## ordered Rh5Sn0.5Ge2.5 [Pm]
HSE results
formation energy: -0.7 eV/atom

## C8H10N2O6 [P1]
HSE06+D3(BJ) results
calculated smallest direct gap: 4.525 eV

## Ni3Pt2Fe3Mn2 [P4/mmm]
r²SCAN results
remark: doubtful
formation energy: -0.3 eV/atom

## Ga3AlNa4O8 [P1]
GGA-PBEsol results
remark: doubtful
hole mass (harmonic mean over directions): 4.039 m_e

## W4TaS9Te [R3m]
vdW-DF-C09 results
calculated band gap: 0.0 eV

## In4RhLa2Ge2 [I4/mmm]
r²SCAN results
lattice constant a: 4.527 Å
lattice constant c: 21.40 Å
density: 7.460 g/cm³
mean distance to the nearest neighbour: 2.892 Å

## YAgAl [Imm2]
GGA-PBEsol results
volume: 21 Å³/atom

## CoUP2 [P4/nmm], +2% uniaxial strain along [001]
DFT-LDA results
density of states within about 0.2 eV of the Fermi level: 1.730 states/eV per atom
spin polarisation near the Fermi level: 40.89 %
largest spin moment on one atom: 0.828 μB

## RuY2LiO6 [C2/m], at 20 GPa
GGA-PBEsol results
magnetic moment: 0.3 μB/atom

## InNi6Sb [P4/mmm]
HSE results
remark: doubtful: it includes the strain energy of another functional's geometry
formation energy: -0.1 eV/atom

## GaHg2AgS4 [I-42m]
GGA-PBEsol results
lattice constant a: 5.773 Å
lattice constant c: 11.21 Å
density: 6.282 g/cm³
mean distance to the nearest neighbour: 2.396 Å

## Ge3S4Te2 [P-3m1]
rev-vdW-DF2 results
density of states within about 0.2 eV of the Fermi level: 0.433 states/eV per atom